First-principles data

intermetallic CrRh8 (110) surface (space group I4/mmm, No. 139), 11.3 Å thin film by r2SCAN → average distance from each atom to its closest neighbor 2.581 Å, slab thickness between the outermost nuclei 9.249 Å, minimum atomic pair distance r_min 2.557 Å
intermetallic HfIrCoAl (110) surface (space group F-43m, No. 216), 4.3 Å thin film by PBEsol → average distance from each atom to its closest neighbor 2.483 Å, slab thickness between the outermost nuclei 2.364 Å, minimum atomic pair distance r_min 2.423 Å
calcium platinum germanide Ca2Pt2Ge (space group Fdd2, No. 43), (100) facet, 7.3 Å thin film by r2SCAN → average distance from each atom to its closest neighbor 2.647 Å, slab thickness between the outermost nuclei 6.529 Å, minimum atomic pair distance r_min 2.398 Å
intermetallic Mo2RuCu (110) surface (space group P4mm, No. 99), 9.0 Å thin film by r2SCAN → average distance from each atom to its closest neighbor 2.541 Å, slab thickness between the outermost nuclei 7.407 Å, minimum atomic pair distance r_min 2.504 Å
lithium yttrium arsenide Li3YAs2, (10-10) thin film, thickness t ≈ 11 Å (ordered-cell indices), Ag substitution at the outermost Li sites by PBEsol → average distance from each atom to its closest neighbor 2.592 Å, vertical distance between the top and bottom atoms 9.595 Å, separation between a replacement atom and the closest atom in the rest of the thin film 2.541 Å
calcium platinum oxide Ca2PtO4 (space group Pbam, No. 55), (100) facet, 5.7 Å thin film by HSE06 → average distance from each atom to its closest neighbor 2.056 Å, slab thickness between the outermost nuclei 4.850 Å, minimum atomic pair distance r_min 1.986 Å
intermetallic SrIn8 (100) surface (space group I4/mmm, No. 139), 19.6 Å thin film by r2SCAN → average distance from each atom to its closest neighbor 3.093 Å, minimum atomic pair distance r_min 2.923 Å
strontium nitride SrN6 (space group Fddd, No. 70), (010) facet, 14.4 Å thin film by HSE06 → average distance from each atom to its closest neighbor 1.376 Å, slab thickness between the outermost nuclei 12.89 Å, minimum atomic pair distance r_min 1.154 Å
barium strontium zirconium oxide BaSrZr2O6 (space group I-42m, No. 121), (100) facet, 8.7 Å thin film by PBEsol → average distance from each atom to its closest neighbor 2.131 Å, slab thickness between the outermost nuclei 7.771 Å, minimum atomic pair distance r_min 1.924 Å
MgCu5 (space group R32), (10-10) surface, 7.8 Å film by r2SCAN → average distance from each atom to its closest neighbor 2.460 Å, slab thickness between the outermost nuclei 7.089 Å, minimum atomic pair distance r_min 2.368 Å
CdSnGe2O6 (001) surface (space group C2/c, No. 15), 10.5 Å thin film by PBEsol → average distance from each atom to its closest neighbor 1.830 Å, slab thickness between the outermost nuclei 9.735 Å, minimum atomic pair distance r_min 1.729 Å
intermetallic YRh2Ga2, (100) thin film, thickness t ≈ 8 Å (ordered-cell indices), Ge substitution at the outermost Ga sites by PBEsol → average distance from each atom to its closest neighbor 2.531 Å, vertical distance between the top and bottom atoms 7.418 Å, separation between a replacement atom and the closest atom in the rest of the thin film 2.368 Å
intermetallic Ru2Co (11-20) surface (space group P-6m2, No. 187), 7.9 Å thin film by r2SCAN → average distance from each atom to its closest neighbor 2.492 Å, slab thickness between the outermost nuclei 6.570 Å, minimum atomic pair distance r_min 2.412 Å
intermetallic TaCo4Al3 (100) surface (space group I4/mmm, No. 139), 6.1 Å thin film by r2SCAN → average distance from each atom to its closest neighbor 2.461 Å, slab thickness between the outermost nuclei 4.161 Å, minimum atomic pair distance r_min 2.394 Å
RuAsSe (100) surface (space group P2_1, No. 4), 11.2 Å thin film by r2SCAN → average distance from each atom to its closest neighbor 2.401 Å, slab thickness between the outermost nuclei 9.511 Å, minimum atomic pair distance r_min 2.332 Å
LaRhPdSbAs, (100) thin film, thickness t ≈ 9 Å (ordered-cell indices), Ni substitution at the outermost Rh sites by PBEsol → average distance from each atom to its closest neighbor 2.604 Å, vertical distance between the top and bottom atoms 7.071 Å, separation between a replacement atom and the closest atom in the rest of the thin film 2.291 Å